When the reaction AlH3(N(CH3)3)* → AlH3* + N(CH3)3* on Al-terminated γ-TiAl(110) precovered with 3.7 CH3CH(CH3)O per nm² (cell cross-section 1.37 nm^2) is calculated with rev-vdW-DF2 (remark: this method missed its lab check on clean surfaces' barriers; the layer rearranges into a higher form than its reference, and a lower one may exist; the search may have missed a lower arrangement of the layer; the barrier may be far too high, as the top wasn't joined to the reactant; no saddle, as the path falls straight to the products), the energy of the proposed path's top relative to the gas-phase reactant is 0.16 eV.
When diffusion of Ca through the fcc Rh lattice is calculated with RPBE (remark: the same calculation in r2SCAN missed its lab check), the migration barrier of the pair of substitutional Ca and a vacancy on Rh sites is 1.67 eV.
We ran PBEsol on r2SCAN geometries on one impact of a neutral 5 eV H atom on pristine TiN(100) (incident along the normal, aimed at a point 0.1 Å from the highest Ti atom, on a line that passes 0.10 Å from Ti 0.2 Å below the top and 0.10 Å from N 2.2 Å below the top, slab at 0 K, at the moment of the greatest force on the projectile) (remark: not checked against measurements; one trajectory, not a mean; leaves out the loss to the electrons, which may be larger) and found that its potential energy (relative to the slab at rest and the projectile far away) is 4.90 eV.
We ran rev-vdW-DF2 on the band of the O-H stretch of weakly hydrogen-bonded OH bonded to Si (the lower in wavenumber of 2 such; one mode per cell) at the reacting site before the step O-HfCl3* + glycol → O-HfCl2(OCH2CH2OH)* + HCl (earlier: HfCl4 binds at O-H and loses Cl as HCl) on α-cristobalite SiO2(101) with 4.9 single silanols per nm² (1.6 nm² cell) and found that its mean length of the stretching bonds is 0.980 Å.
When gaseous Hf(OiPr)2 (name: diisopropoxohafnium) is calculated with binary-encounter-Bethe (BEB) theory on G0W0 levels//ωB97X-D3(BJ) (remark: not checked against measurements), the total electron-impact ionization cross section at 8 eV is 0.952 Å², the total electron-impact ionization cross section at 10 eV is 1.98 Å², the total electron-impact ionization cross section at 12 eV is 3.22 Å², the total electron-impact ionization cross section at 15 eV is 5.88 Å², the total electron-impact ionization cross section at 20 eV is 11.6 Å² and the total electron-impact ionization cross section at 30 eV is 19.4 Å².
We ran rev-vdW-DF2 on decomposition of adsorbed Mo(CH2CHCH2)(CO)2 to adsorbed Mo(CH2CHCH2)(CO) and adsorbed CO on the Mo(111) surface (remark: this method puts whole depositions too far uphill) and found that its reaction energy (each species adsorbed separately) is 0.06 eV.
We ran harmonic transition-state theory on optB88-vdW//rev-vdW-DF2 on the reaction Cu(P(CH3)3)(acac)* → Cu(acac)* + P(CH3)3* on Al/Cu-terminated θ-CuAl2(101) (acac: acetylacetonate) (remark: the same calculation in rev-vdW-DF2 missed its lab check on barriers) and found that its log10 of the forward rate constant in s⁻¹ (200 °C) is 10.1, its log10 of the forward rate constant in s⁻¹ (300 °C) is 10.5, its log10 of the forward rate constant in s⁻¹ (400 °C) is 10.9, its log10 of the backward rate constant in s⁻¹ (300 °C, per site at unit coverages) is 6.0 and its log10 of the reaction probability per collision from the gas (300 °C) is 0.0.
We ran r²SCAN on an O atom (bonded to 1 In and 2 Ga; 2.60 Å from the defect) at interstitial H (charge -1; as H on metal; nearest metals Ga at 1.6 Å, In at 2.6 Å, Ga at 2.7 Å, Zn at 2.7 Å and Ga at 2.8 Å) in non-crystalline In–Ga–Zn oxide with [In]:[Ga]:[Zn] = 2:1:1 (remark: such values missed their lab check; a learned potential made the glass; usually not the lowest form at this charge; the sign means little, as η is near 1) and found that its quadrupole coupling C_Q of ¹⁷O is -3.62 MHz and its field-gradient asymmetry η is 0.91.
When a freestanding 3.04-nm-thick (112)-oriented thin film of TaP (I4_1md, #109) (asymmetric slab of 28 atomic layers, Ta-terminated top surface, T = 300 K, transport along [1-10]) is calculated with PBEsol + non-self-consistent spin-orbit coupling on rescaled r2SCAN geometries (remark: not checked against measurements; functionals differ widely on its moments), the ballistic conductance per width is 4.19 G₀/nm, the ballistic conductance per cross-sectional area is 0.107 ×10¹⁵ S/m², the ratio to the bulk's ballistic conductance per area is 2.81 and the ratio to the bulk's conductivity (at the same constant relaxation time) is 1.24.
When a Si_i center in monoclinic Ga2O3 (q = +4) is calculated with HSE06, the distance from Si to O (the nearest O) is 1.62 Å and the distance from Si to O (the 2nd to 4th nearest O) is 1.65 Å.
When an Ag_As center in As2Se3 (C2/m, #12) (Wyckoff position 4i, 6-fold coordinated by Se, average bond length 2.68 Å) is calculated with r2SCAN+rVV10, the distance from the Ag atom to its nearest neighbour, Se (charge -1) is 2.57 Å, the displacement of the Ag atom from the lattice site (charge -1) is 0.18 Å, the distance from the Ag atom to its nearest neighbour, Se (charge -2) is 2.60 Å, the displacement of the Ag atom from the lattice site (charge -2) is 0.50 Å, the distance from the Ag atom to its nearest neighbour, Se (charge -4) is 2.61 Å and the displacement of the Ag atom from the lattice site (charge -4) is 0.53 Å.
When orthorhombic Pca2_1 ZrO2:Mg (3.12% of cation sites) with compensating vacancies on 1.56% and additional uncompensated vacancies on 1.56% of the O sites (fully relaxed, single Zr31MgO62 SQS) is calculated with r²SCAN (remark: not checked against measurements), the mean static permittivity (at fixed strain) is 26.0, the mean optical permittivity is 5.14, the static permittivity along the long axis a (at fixed strain) is 21.5, the static permittivity along b (at fixed strain) is 27.4 and the static permittivity along the polar axis c (at fixed strain) is 29.1.
When CoSi (P2_13, #198) (B20 structure, shear plane (001), shear direction [110], other stress components held at zero) is calculated with r²SCAN, the strain normal to the plane (at 21% shear strain) is 2.9 % and the strain normal to the plane (at 24.5% shear strain) is 4.0 %.
When the reaction O-H* + O-HfCl3* → (O)2HfCl2* + HCl (later ligand exchange; following O-H* + HfCl4 → O-HfCl3* + HCl; the grafted Hf is bonded to one O and two OH of the surface) on hydroxylated α-Al2O3(0001) surface (15.3 bridging OH nm⁻²) (periodic surface cell, 1.37 nm²) is calculated with r2SCAN+rVV10 (remark: not checked against measurements), the reaction energy (to the separated products, at the best site found) is 1.58 eV.
When the S_C-C_i complex in 4H-SiC (P6_3mc, #186) (4H polytype, charge +1, spin 1/2, on the hexagonal site of C, about C1 symmetry, nucleus: Si with 3 C at 1.80 to 1.85 Å and 1 S at 2.19 Å, 2.31 Å from the atom with the most spin) is calculated with r2SCAN on HSE06 geometries, the net spin on the atom (in its Voronoi cell) is 0.041 electrons.
When MoO2Cl2 on clean B3 (zinc-blende) ZnS(110) (undissociated, 0.82 molecules/nm²) is calculated with r2SCAN+rVV10, the net Bader charge on the adsorbate is -0.22 e and the vacuum level shift on adsorption is 0.07 eV.